Relaxed structures from a DFT study of these cases:
- the reaction RuO4 → RuO3* + O* at a full inhibitor layer of (dimethylamino)dimethyl(octyl)silane (bound by SiMe2(nOct)(NMe2) → SiC12H28N* + ½ H2; 1.1 per nm²) on bare TiN(100)
- the reaction RuO4 → RuO3* + O* at a full inhibitor layer of (dimethylamino)dimethyl(octyl)silane (bound by SiMe2(nOct)(NMe2) → SiC12H28N* + ½ H2; 1.1 per nm²), less one molecule per cell, on bare TiN(100)

They can include metastable forms and reference structures, such as a clean host or a free molecule. Learned potentials proposed many of the starting structures, and made any amorphous part.

A slab (C24H56N82O4RuSi2Ti80), relaxed in r2SCAN+rVV10 with the first 80 atoms held:
249
Lattice="13.3585 0 0 0 13.3585 0 0 0 30" pbc="T T F"
N 0 0 6
N 6.679 0 6
Ti 4.676 0.668 6
Ti 11.355 0.668 6
N 2.672 1.336 6
N 9.351 1.336 6
Ti 0.668 2.004 6
Ti 7.347 2.004 6
N 5.343 2.672 6
N 12.023 2.672 6
Ti 3.34 3.34 6
Ti 10.019 3.34 6
N 1.336 4.008 6
N 8.015 4.008 6
Ti 6.011 4.676 6
Ti 12.691 4.676 6
N 4.008 5.343 6
N 10.687 5.343 6
Ti 2.004 6.011 6
Ti 8.683 6.011 6
N 0 6.679 6
N 6.679 6.679 6
Ti 4.676 7.347 6
Ti 11.355 7.347 6
N 2.672 8.015 6
N 9.351 8.015 6
Ti 0.668 8.683 6
Ti 7.347 8.683 6
N 5.343 9.351 6
N 12.023 9.351 6
Ti 3.34 10.019 6
Ti 10.019 10.019 6
N 1.336 10.687 6
N 8.015 10.687 6
Ti 6.011 11.355 6
Ti 12.691 11.355 6
N 4.008 12.023 6
N 10.687 12.023 6
Ti 2.004 12.691 6
Ti 8.683 12.691 6
Ti 0 0 8.112
Ti 6.679 0 8.112
N 4.676 0.668 8.112
N 11.355 0.668 8.112
Ti 2.672 1.336 8.112
Ti 9.351 1.336 8.112
N 0.668 2.004 8.112
N 7.347 2.004 8.112
Ti 5.343 2.672 8.112
Ti 12.023 2.672 8.112
N 3.34 3.34 8.112
N 10.019 3.34 8.112
Ti 1.336 4.008 8.112
Ti 8.015 4.008 8.112
N 6.011 4.676 8.112
N 12.691 4.676 8.112
Ti 4.008 5.343 8.112
Ti 10.687 5.343 8.112
N 2.004 6.011 8.112
N 8.683 6.011 8.112
Ti 0 6.679 8.112
Ti 6.679 6.679 8.112
N 4.676 7.347 8.112
N 11.355 7.347 8.112
Ti 2.672 8.015 8.112
Ti 9.351 8.015 8.112
N 0.668 8.683 8.112
N 7.347 8.683 8.112
Ti 5.343 9.351 8.112
Ti 12.023 9.351 8.112
N 3.34 10.019 8.112
N 10.019 10.019 8.112
Ti 1.336 10.687 8.112
Ti 8.015 10.687 8.112
N 6.011 11.355 8.112
N 12.691 11.355 8.112
Ti 4.008 12.023 8.112
Ti 10.687 12.023 8.112
N 2.004 12.691 8.112
N 8.683 12.691 8.112
N 0.006 0.011 10.24
N 6.685 0.004 10.228
Ti 4.682 0.683 10.241
Ti 11.373 0.694 10.219
N 9.352 1.337 10.243
Ti 7.347 2.044 10.21
Ti 0.652 2.053 10.231
N 12.02 2.676 10.237
Ti 3.333 3.346 10.242
Ti 10.045 3.373 10.226
N 1.333 4.009 10.242
Ti 6.018 4.651 10.212
N 10.687 5.341 10.24
N 3.999 5.351 10.246
Ti 1.947 5.988 10.223
Ti 8.697 5.969 10.219
N 6.687 6.678 10.233
N 13.357 6.675 10.24
Ti 11.388 7.291 10.218
Ti 4.674 7.357 10.241
N 9.359 8.004 10.243
Ti 0.664 8.657 10.219
Ti 7.34 8.719 10.207
N 12.016 9.34 10.247
Ti 3.363 10.028 10.24
Ti 10.004 10.027 10.228
N 1.339 10.679 10.242
N 8.017 10.685 10.243
Ti 6.025 11.331 10.221
Ti 12.687 11.357 10.227
N 4.016 12.03 10.234
N 10.692 12.03 10.247
Ti 2.006 12.699 10.229
Ti 8.681 12.653 10.223
N 2.667 1.344 10.251
N 5.336 2.673 10.259
N 8.019 4.006 10.25
Ti 12.679 4.672 10.306
N 2.671 8.01 10.251
N 5.345 9.348 10.253
Ti 6.679 0.001 12.207
Ti 9.349 1.32 12.215
Ti 6.67 6.683 12.205
Ti 2.696 8.031 12.24
Ti 9.357 8.027 12.215
Ti 12.019 9.369 12.229
Ti 1.337 10.693 12.226
Ti 4.007 12.021 12.247
Ti 0.017 13.338 12.239
N 11.349 0.653 12.325
Ti 2.695 1.329 12.262
N 0.68 1.977 12.308
N 7.362 1.976 12.284
N 9.973 3.309 12.32
N 5.992 4.702 12.283
N 12.687 4.69 12.323
Ti 4.009 5.358 12.254
N 2.022 6.035 12.321
N 11.334 7.374 12.321
N 7.368 8.658 12.266
N 6.006 11.375 12.302
Ti 10.685 12.007 12.254
N 4.691 0.671 12.384
Ti 5.359 2.679 12.362
N 3.345 3.344 12.37
N 8.66 6.017 12.371
N 4.684 7.357 12.388
N 0.672 8.696 12.376
Ti 5.376 9.357 12.354
N 3.344 10.024 12.392
N 10.022 10.007 12.392
Ti 8.021 10.677 12.433
N 12.698 11.353 12.388
N 2.013 12.692 12.356
N 8.683 12.687 12.381
Ti 7.979 3.978 12.453
Ti 12.003 2.627 12.676
Ti 1.356 3.996 12.652
Ti 10.619 5.348 12.702
Ti 0.011 6.747 12.704
Ru 12.601 4.555 14.338
O 11.999 2.59 14.422
O 1.234 4.006 14.4
O 10.665 5.257 14.436
H 4.843 5.658 14.418
O 13.278 6.531 14.419
H 7.119 1.116 14.502
C 7.255 3.742 14.532
H 7.356 7.77 14.494
C 7.398 10.388 14.547
H 3.434 11.642 14.514
H 5.093 12.339 14.549
H 11.259 12.98 14.531
N 5.993 2.893 14.62
H 3.138 5.001 14.569
N 6.16 9.51 14.631
H 0.085 0.376 14.679
H 2.067 2.168 14.675
H 3.241 0.812 14.776
H 1.339 12.475 14.755
H 8.804 0.031 14.906
H 7.025 4.761 14.872
H 7.15 11.39 14.923
H 3.267 8.572 14.987
H 5.467 0.916 15.145
C 6.345 1.559 15.135
C 4.101 5.173 15.065
H 5.683 7.494 15.058
C 6.539 8.167 15.108
C 4.332 11.81 15.125
H 7.998 3.345 15.236
H 8.153 9.985 15.236
C 2.611 1.505 15.355
C 0.701 13.12 15.364
H 9.852 1.355 15.479
H 10.477 11.709 15.49
C 10.78 12.765 15.497
C 9.567 0.308 15.636
H 0.723 8.488 15.749
Si 4.801 3.596 15.771
Si 4.971 10.184 15.777
H 12.911 11.324 15.753
H 3.892 5.891 15.863
H 4.021 12.465 15.941
C 3.534 9.007 15.963
H 2.025 10.559 15.959
H 6.77 1.606 16.147
H 6.917 8.184 16.14
C 1.586 0.71 16.165
H 12.879 3.931 16.242
C 13.139 12.275 16.25
C 3.481 2.359 16.284
H 9.118 0.225 16.63
H 11.483 5.044 16.637
H 3.839 8.166 16.594
C 2.309 9.699 16.576
C 11.824 12.977 16.587
H 11.998 0.695 16.705
H 0.956 1.425 16.709
C 1.1 8.784 16.736
H 12.998 6.594 16.811
H 2.111 0.121 16.931
H 2.8 2.985 16.881
H 11.368 3.307 16.879
C 12.04 4.161 16.945
H 3.966 1.701 17.021
H 2.115 6.911 16.954
H 6.398 4.848 17.225
H 0.294 9.339 17.229
H 0.326 12.015 17.163
C 5.678 4.04 17.366
C 5.76 10.485 17.445
H 6.538 11.249 17.393
C 1.404 7.519 17.523
H 11.423 12.613 17.539
H 1.272 4.848 17.588
H 2.582 10.111 17.557
H 6.211 3.196 17.81
C 0.169 6.668 17.763
H 6.205 9.582 17.867
H 4.935 4.377 18.095
H 5 10.831 18.151
C 12.69 4.326 18.315
C 0.522 5.276 18.267
H 12.851 7.165 18.47
H 1.896 7.77 18.474
H 13.019 3.349 18.683
H 11.942 4.694 19.026
H 0.994 5.341 19.254

A slab (C12H28N81O4RuSiTi80), relaxed in r2SCAN+rVV10 with the first 80 atoms held:
207
Lattice="13.3585 0 0 0 13.3585 0 0 0 25" pbc="T T F"
N 0 0 6
N 6.679 0 6
Ti 4.676 0.668 6
Ti 11.355 0.668 6
N 2.672 1.336 6
N 9.351 1.336 6
Ti 0.668 2.004 6
Ti 7.347 2.004 6
N 5.343 2.672 6
N 12.023 2.672 6
Ti 3.34 3.34 6
Ti 10.019 3.34 6
N 1.336 4.008 6
N 8.015 4.008 6
Ti 6.011 4.676 6
Ti 12.691 4.676 6
N 4.008 5.343 6
N 10.687 5.343 6
Ti 2.004 6.011 6
Ti 8.683 6.011 6
N 0 6.679 6
N 6.679 6.679 6
Ti 4.676 7.347 6
Ti 11.355 7.347 6
N 2.672 8.015 6
N 9.351 8.015 6
Ti 0.668 8.683 6
Ti 7.347 8.683 6
N 5.343 9.351 6
N 12.023 9.351 6
Ti 3.34 10.019 6
Ti 10.019 10.019 6
N 1.336 10.687 6
N 8.015 10.687 6
Ti 6.011 11.355 6
Ti 12.691 11.355 6
N 4.008 12.023 6
N 10.687 12.023 6
Ti 2.004 12.691 6
Ti 8.683 12.691 6
Ti 0 0 8.112
Ti 6.679 0 8.112
N 4.676 0.668 8.112
N 11.355 0.668 8.112
Ti 2.672 1.336 8.112
Ti 9.351 1.336 8.112
N 0.668 2.004 8.112
N 7.347 2.004 8.112
Ti 5.343 2.672 8.112
Ti 12.023 2.672 8.112
N 3.34 3.34 8.112
N 10.019 3.34 8.112
Ti 1.336 4.008 8.112
Ti 8.015 4.008 8.112
N 6.011 4.676 8.112
N 12.691 4.676 8.112
Ti 4.008 5.343 8.112
Ti 10.687 5.343 8.112
N 2.004 6.011 8.112
N 8.683 6.011 8.112
Ti 0 6.679 8.112
Ti 6.679 6.679 8.112
N 4.676 7.347 8.112
N 11.355 7.347 8.112
Ti 2.672 8.015 8.112
Ti 9.351 8.015 8.112
N 0.668 8.683 8.112
N 7.347 8.683 8.112
Ti 5.343 9.351 8.112
Ti 12.023 9.351 8.112
N 3.34 10.019 8.112
N 10.019 10.019 8.112
Ti 1.336 10.687 8.112
Ti 8.015 10.687 8.112
N 6.011 11.355 8.112
N 12.691 11.355 8.112
Ti 4.008 12.023 8.112
Ti 10.687 12.023 8.112
N 2.004 12.691 8.112
N 8.683 12.691 8.112
Ti 4.674 0.66 10.23
Ti 11.354 0.67 10.217
N 2.674 1.329 10.247
N 9.347 1.335 10.233
Ti 0.674 2.004 10.225
Ti 7.343 2.044 10.208
N 12.018 2.67 10.237
Ti 3.361 3.342 10.234
Ti 9.995 3.347 10.227
N 1.342 4.015 10.241
Ti 6.02 4.662 10.224
Ti 12.683 4.666 10.222
N 10.685 5.343 10.244
N 4.014 5.355 10.246
Ti 2.012 6.034 10.222
Ti 8.681 5.985 10.227
N 0.001 6.687 10.247
N 6.67 6.682 10.245
Ti 11.353 7.349 10.228
Ti 4.646 7.395 10.231
N 2.672 8.018 10.24
N 9.341 8.012 10.246
Ti 0.719 8.707 10.225
Ti 7.324 8.696 10.22
N 5.34 9.35 10.232
N 12.033 9.347 10.248
Ti 10.022 10.018 10.222
N 1.341 10.686 10.238
N 8.005 10.69 10.243
Ti 5.955 11.321 10.215
Ti 12.712 11.345 10.218
N 4.009 12.021 10.236
N 10.694 12.02 10.241
Ti 2.036 12.641 10.22
Ti 8.679 12.688 10.225
N 0.013 13.355 10.243
N 6.678 13.353 10.24
N 5.342 2.667 10.256
N 8.01 4.011 10.254
Ti 3.344 10.016 10.326
Ti 6.697 0.001 12.221
Ti 13.35 0.024 12.228
Ti 9.367 1.331 12.22
Ti 2.673 1.359 12.24
Ti 12.025 2.673 12.23
Ti 1.325 3.995 12.227
Ti 10.671 5.337 12.243
Ti 6.691 6.674 12.222
Ti 13.335 6.67 12.232
Ti 9.365 8.016 12.234
Ti 12.002 9.342 12.243
Ti 8.035 10.693 12.229
Ti 10.677 12.025 12.231
N 4.689 0.681 12.348
N 7.366 1.98 12.265
N 5.996 4.7 12.305
Ti 4.003 5.324 12.254
N 4.695 7.326 12.325
N 0.635 8.666 12.32
N 3.342 10.011 12.317
N 6.048 11.371 12.308
N 1.994 12.731 12.306
N 11.356 0.667 12.384
N 0.665 2.003 12.387
Ti 5.361 2.689 12.358
N 3.338 3.34 12.379
N 10.013 3.333 12.395
N 12.686 4.67 12.386
N 1.989 6.003 12.363
N 8.676 6.009 12.397
N 11.353 7.341 12.389
N 7.363 8.678 12.358
N 10.018 10.018 12.386
N 12.678 11.363 12.353
N 8.684 12.693 12.388
Ti 7.996 3.982 12.466
Ti 2.647 7.956 12.7
Ti 5.397 9.338 12.723
Ti 1.276 10.721 12.651
Ti 4.034 12.07 12.685
Ru 3.389 10.094 14.31
O 2.706 8.143 14.423
O 1.439 10.748 14.374
O 4.069 12.027 14.433
H 7.281 1.092 14.472
H 3.218 4.956 14.475
O 5.316 9.4 14.459
N 6.012 2.776 14.582
C 7.244 3.668 14.56
H 4.866 5.658 14.64
H 3.39 1.517 14.766
H 5.587 0.705 14.902
H 6.961 4.668 14.913
C 6.401 1.421 15.037
H 12.323 10.1 15.007
C 4.097 5.045 15.124
H 7.963 3.274 15.291
H 11.858 8.469 15.551
C 3.347 2.072 15.719
H 2.374 2.581 15.728
Si 4.721 3.372 15.694
H 2.433 12.851 15.772
C 12.181 9.459 15.887
H 3.753 5.649 15.968
H 0.898 8.955 16.02
H 6.703 1.42 16.091
H 0.376 11.497 16.362
H 11.368 9.888 16.479
H 2.628 10.479 16.51
C 0.131 9.389 16.667
C 2.382 13.29 16.772
H 1.376 0.349 16.893
H 4.409 0.578 16.856
C 3.421 1.048 16.861
C 0.604 10.765 17.14
C 5.434 3.592 17.407
H 6.221 4.349 17.411
C 2.098 10.815 17.426
H 0.018 8.717 17.525
H 3.337 1.565 17.824
H 5.841 2.672 17.827
C 2.639 12.189 17.811
H 0.053 11.069 18.041
H 3.721 12.095 17.953
H 4.645 3.935 18.082
H 2.361 10.082 18.196
H 2.228 12.484 18.784

A slab (C12H28N81O4RuSiTi80), relaxed in r2SCAN+rVV10 with the first 80 atoms held:
207
Lattice="13.3585 0 0 0 13.3585 0 0 0 25" pbc="T T F"
N 0 0 6
N 6.679 0 6
Ti 4.676 0.668 6
Ti 11.355 0.668 6
N 2.672 1.336 6
N 9.351 1.336 6
Ti 0.668 2.004 6
Ti 7.347 2.004 6
N 5.343 2.672 6
N 12.023 2.672 6
Ti 3.34 3.34 6
Ti 10.019 3.34 6
N 1.336 4.008 6
N 8.015 4.008 6
Ti 6.011 4.676 6
Ti 12.691 4.676 6
N 4.008 5.343 6
N 10.687 5.343 6
Ti 2.004 6.011 6
Ti 8.683 6.011 6
N 0 6.679 6
N 6.679 6.679 6
Ti 4.676 7.347 6
Ti 11.355 7.347 6
N 2.672 8.015 6
N 9.351 8.015 6
Ti 0.668 8.683 6
Ti 7.347 8.683 6
N 5.343 9.351 6
N 12.023 9.351 6
Ti 3.34 10.019 6
Ti 10.019 10.019 6
N 1.336 10.687 6
N 8.015 10.687 6
Ti 6.011 11.355 6
Ti 12.691 11.355 6
N 4.008 12.023 6
N 10.687 12.023 6
Ti 2.004 12.691 6
Ti 8.683 12.691 6
Ti 0 0 8.112
Ti 6.679 0 8.112
N 4.676 0.668 8.112
N 11.355 0.668 8.112
Ti 2.672 1.336 8.112
Ti 9.351 1.336 8.112
N 0.668 2.004 8.112
N 7.347 2.004 8.112
Ti 5.343 2.672 8.112
Ti 12.023 2.672 8.112
N 3.34 3.34 8.112
N 10.019 3.34 8.112
Ti 1.336 4.008 8.112
Ti 8.015 4.008 8.112
N 6.011 4.676 8.112
N 12.691 4.676 8.112
Ti 4.008 5.343 8.112
Ti 10.687 5.343 8.112
N 2.004 6.011 8.112
N 8.683 6.011 8.112
Ti 0 6.679 8.112
Ti 6.679 6.679 8.112
N 4.676 7.347 8.112
N 11.355 7.347 8.112
Ti 2.672 8.015 8.112
Ti 9.351 8.015 8.112
N 0.668 8.683 8.112
N 7.347 8.683 8.112
Ti 5.343 9.351 8.112
Ti 12.023 9.351 8.112
N 3.34 10.019 8.112
N 10.019 10.019 8.112
Ti 1.336 10.687 8.112
Ti 8.015 10.687 8.112
N 6.011 11.355 8.112
N 12.691 11.355 8.112
Ti 4.008 12.023 8.112
Ti 10.687 12.023 8.112
N 2.004 12.691 8.112
N 8.683 12.691 8.112
Ti 4.673 0.66 10.231
Ti 11.355 0.666 10.219
N 2.673 1.328 10.247
N 9.348 1.336 10.232
Ti 0.673 2.001 10.225
Ti 7.342 2.045 10.21
N 12.018 2.67 10.237
Ti 3.362 3.342 10.236
Ti 9.997 3.348 10.227
N 1.342 4.014 10.24
Ti 6.02 4.662 10.222
Ti 12.684 4.667 10.223
N 10.686 5.343 10.244
N 4.013 5.355 10.243
Ti 2.011 6.035 10.221
Ti 8.682 5.984 10.225
N 0.001 6.688 10.246
N 6.67 6.682 10.242
Ti 11.353 7.346 10.225
Ti 4.646 7.397 10.229
N 2.672 8.019 10.24
N 9.341 8.012 10.244
Ti 0.722 8.711 10.224
Ti 7.325 8.697 10.218
N 12.033 9.347 10.244
N 5.339 9.351 10.235
Ti 10.02 10.022 10.222
N 1.341 10.686 10.236
N 8.004 10.691 10.242
Ti 5.954 11.324 10.217
Ti 12.716 11.347 10.223
N 4.008 12.022 10.237
N 10.695 12.02 10.238
Ti 2.034 12.637 10.223
Ti 8.682 12.688 10.224
N 0.013 13.354 10.242
N 6.678 13.354 10.24
N 5.342 2.666 10.257
N 8.01 4.011 10.252
Ti 3.34 10.019 10.328
Ti 6.695 0.001 12.217
Ti 13.347 0.018 12.231
Ti 9.366 1.333 12.22
Ti 2.673 1.36 12.235
Ti 12.026 2.672 12.233
Ti 1.325 3.994 12.228
Ti 10.675 5.339 12.243
Ti 6.69 6.671 12.218
Ti 13.336 6.668 12.231
Ti 9.363 8.015 12.231
Ti 12.006 9.344 12.228
Ti 8.036 10.696 12.229
Ti 10.673 12.023 12.238
N 7.366 1.982 12.274
N 5.997 4.702 12.3
Ti 4.002 5.325 12.251
N 4.696 7.327 12.321
N 0.633 8.669 12.322
N 3.339 10.014 12.321
N 6.045 11.376 12.315
N 1.989 12.725 12.314
N 4.689 0.68 12.356
N 11.357 0.667 12.37
N 0.666 2.001 12.373
Ti 5.367 2.693 12.359
N 3.339 3.339 12.381
N 10.015 3.333 12.395
N 12.687 4.671 12.387
N 1.989 6.004 12.36
N 8.679 6.012 12.394
N 11.354 7.343 12.388
N 7.361 8.68 12.361
N 10.018 10.014 12.381
N 12.68 11.357 12.355
N 8.684 12.696 12.373
Ti 8.005 3.989 12.459
Ti 2.647 7.958 12.694
Ti 5.407 9.337 12.704
Ti 1.281 10.713 12.706
Ti 4.023 12.076 12.702
Ru 3.343 10.093 14.305
H 3.21 5.011 14.444
O 2.702 8.135 14.42
O 5.28 9.412 14.435
O 1.395 10.72 14.444
O 3.997 12.03 14.45
H 7.331 1.182 14.52
N 6.039 2.84 14.596
C 7.265 3.735 14.56
H 4.852 5.726 14.62
H 10.513 11.491 14.634
H 3.591 1.491 14.751
H 12.607 12.787 14.791
H 1.408 0.546 14.886
H 5.648 0.762 14.949
H 6.978 4.742 14.888
H 10.368 0.612 15.005
H 12.646 1.934 14.979
H 1.633 3.068 14.973
H 8.194 12.452 14.973
C 6.444 1.499 15.077
C 4.086 5.105 15.097
H 7.984 3.362 15.302
H 8.31 10.8 15.583
C 10.191 11.903 15.607
C 3.44 2.082 15.668
Si 4.733 3.448 15.677
C 8.678 11.82 15.721
C 12.29 13.292 15.718
C 1.128 1.13 15.776
C 12.973 1.291 15.812
C 1.952 2.413 15.798
C 10.769 13.302 15.782
H 3.73 5.709 15.935
H 6.74 1.519 16.134
H 10.658 11.234 16.339
H 3.708 1.375 16.464
H 12.676 12.645 16.514
H 1.439 0.499 16.617
H 10.438 0.359 16.741
H 12.666 1.805 16.73
H 1.753 2.974 16.719
H 8.339 12.154 16.705
C 5.404 3.696 17.404
H 6.155 4.488 17.432
H 5.846 2.792 17.826
H 4.586 3.997 18.064
